Computed values

| compound | symmetry | case | functional | remark | ionisation energy [eV] | measured |
|---|---|---|---|---|---|---|
| Ba4SbS2(110) slab | Cmcm | 8.9 Å film | hybrid DFT (HSE06) | doubtful: this k-mesh is coarse for a metal | 2.0 | - |
| Cd2HgTe3(100) slab | Pmn21 | 9.2 Å film | sX-LDA | - | 5.7 | - |
| SiN2(110) slab | Pa-3 | 6.3 Å film | DFT (LDA) | - | 5.9 | - |
| InSbGeTe4 | R3m | isolated sheet, 1 layer | DFT (LDA) | doubtful | 5.4 | - |
| CsKCd2P2 | P-3m1 | (11-20) surface, 6.6 Å film | DFT (PBEsol) | - | 3.8 | - |
| GaAl4P4As(010) slab | Cm | 5.8 Å film | DFT (r2SCAN) | - | 5.7 | - |
| Ga3NP2(100) slab | I-4m2 | 5.5 Å film | DFT (r2SCAN) | - | 5.2 | - |
| AsSe2 | C2/m | isolated sheet, 3 layers | HSE06+D3 | - | 5.1 | - |
| BaSrSbI(11-20) slab | R3m | 7.3 Å film | DFT (PBEsol) | - | 3.3 | - |
| Ba2CaUO6 | P21/c | (010) surface, 9.1 Å film | hybrid DFT (HSE06) | - | 5.6 | - |
| Y3Sc2InN6 | Cmmm | (010) surface, 7.1 Å film | DFT (LDA) | - | 3.4 | - |
| Zn5S2SeTe2(11-20) slab | R3m | 6.0 Å film | DFT (r2SCAN) | - | 5.9 | - |
| BaHfAs2 | P63/mmc | (11-20) surface, 8.0 Å film | DFT (PBEsol) | - | 3.4 | - |
| CsVSSe2(100) slab | P-1 | 10.9 Å film | HSE12 | doubtful: this k-mesh is coarse for a metal | 4.4 | - |
| SrNiTeO6(11-20) slab | P312 | 5.0 Å film | hybrid DFT (HSE06) | - | 8.2 | - |
| Ta2SnO6(010) slab | C2/m | 7.7 Å film | hybrid DFT (HSE06) | - | 6.2 | - |
| Al2SiS(110) slab | I-42d | 11.7 Å film | SCAN+rVV10 | - | 5.3 | - |
| stishovite (SiO2) | P42/mnm | (100) surface, 8.4 Å film | DFT (LDA) | - | 8.9 | SiO2 (amorphous): ionisation energy = 9.4 eV |
| Na5InO4(010) slab | Pmmn | 7.6 Å film | hybrid DFT (HSE06) | - | 4.4 | - |
| RbScS2 | - | (11-20) surface slab, about 10 Å thick, with Na for the outermost Rb | hybrid DFT (HSE06) | - | 5.4 | - |
| HfSnS4 | P21/m | isolated sheet, 2 layers | rev-vdW-DF2 | - | 6.7 | - |
| GaAl2PSb2(010) slab | Cm | 10.5 Å film | WC | - | 5.0 | - |
| Pb5S4Te(100) slab | Immm | 8.5 Å film | DFT (r2SCAN) | - | 4.3 | - |
| RbZnP(11-20) slab | P-6m2 | 8.1 Å film | DFT (r2SCAN) | - | 3.5 | - |